Computed values

| formula | case | theory | remark | ground-state-site segregation energy from an interstitial site in bulk CoSi2 (negative if energetically favourable) [eV] |
|---|---|---|---|---|
| interstitial O at the coincidence interface of Si-terminated CoSi2(111) with N-terminated WC-type TaN(0001) | one solute atom per 0.86 nm², matched at 7:12 surface cells, rotated by 10.9°, TaN strained by -2.2% and -2.2% | r2SCAN meta-GGA | not checked against measurements; an idealized interface, with no sites tried inside the TaN; a lower structure may exist; the clean interface may be only metastable | -1.90 |